Computed values

With RPBE-D3//r2SCAN+rVV10, we obtain for the NH₃ + clean bixbyite In₂O₃(111) system (coverage 0.56 per nm², intact) an adsorption energy (negative if bound) of -0.85 eV.
With r2SCAN+rVV10, we obtain for pyridine adsorbed on α-cristobalite SiO2(101) with 4.9 F per nm² (coverage 0.61 per nm², intact) (remark: not checked against measurements) an adsorption energy (negative if bound) of -0.62 eV.
With RPBE-D3//r2SCAN+rVV10, we obtain for C₂H₂ adsorbed on the clean anatase TiO₂(101) surface (coverage 0.86 per nm², intact) an adsorption energy (negative if bound) of -0.47 eV.
With rev-vdW-DF2, we obtain for atomic F adsorbed on Al-terminated θ-CuAl2(001) precovered with 10.9 F per nm² (1.46 nm² cell) (remark: this method missed its lab check on clean surfaces; the surface itself rearranges; the layer has a lower arrangement that the search missed; the search may have missed a lower arrangement of the layer; may include a further rebuilding of the surface) an adsorption energy E_ads (negative = bound) of -6.51 eV and a change in adsorption energy relative to the clean surface (positive = weaker binding) of -0.87 eV.
With r2SCAN+rVV10, we obtain for AsH3 adsorbed on bare Ir(111) (coverage 0.98 per nm², intact) (remark: this method missed its lab check; at best metastable, as a reacted form is lower in r2SCAN+rVV10) an adsorption energy (negative if bound) of -1.60 eV.
With RPBE-D3//r2SCAN+rVV10, we obtain for Hf(NEt2)4 adsorbed on hydroxylated α-Al2O3(0001), with 15.3 bridging OH per nm² (coverage 0.73 per nm², intact) (remark: not checked against measurements) an adsorption energy (negative if bound) of -1.35 eV.
With RPBE-D3//r2SCAN+rVV10, we obtain for NH2 adsorbed on Ge(100)-(2×1), with one H on each dimer atom (coverage 0.78 per nm², intact) (remark: not checked against measurements; at best metastable, as a reacted form is lower in r2SCAN+rVV10; a bond of the surface opens) an adsorption energy (negative if bound) of -1.28 eV.
Calculations on CO adsorbed on a (0001) ruthenium surface already carrying 7.9 CO per square nanometer (1.02 nm² cell) with optB88-vdW//rev-vdW-DF2 (remark: the same calculation in rev-vdW-DF2 missed its lab check on clean surfaces) yield an adsorption energy E_ads (negative = bound) of -1.63 eV and a change in adsorption energy relative to the clean surface (positive = weaker binding) of 0.36 eV.
With RPBE-D3//r2SCAN+rVV10, we obtain for acetic acid adsorbed on a free sheet of graphene (coverage 0.77 per nm², intact) an adsorption energy (negative if bound) of -0.28 eV.
Calculations on SiH(NMe2)3 adsorbed on bare amorphous InGaZnO4 (coverage 0.86 per nm², intact) with HSE06-D3//r2SCAN+rVV10 (remark: not checked against measurements; one small patch, and a learned potential made the glass; at best metastable, as a reacted form is lower in r2SCAN+rVV10; a bond of the surface opens) yield an adsorption energy (negative if bound) of -2.80 eV.
With r2SCAN+rVV10, we obtain for Hf(OMe)4 adsorbed on bare θ-TaN(0001), ending in Ta (coverage 1.12 per nm², intact) (remark: this method missed its lab check; partly dissociated, with a bond stretched by over 18%; counts from the monomer, though the vapour can be largely dimers; the surface is metastable, as it has a lower form) an adsorption energy (negative if bound) of -3.97 eV.
Calculations on AlMe3 adsorbed on β-Si3N4(0001) with 6.0 OH and 6.0 NH per nm² (coverage 0.67 per nm², intact) with ωB97M-V//r2SCAN+rVV10 (remark: not checked against measurements; counts from the monomer, though the vapour can be largely dimers; the surface is metastable, as it has a lower form) yield an adsorption energy (negative if bound) of -1.18 eV.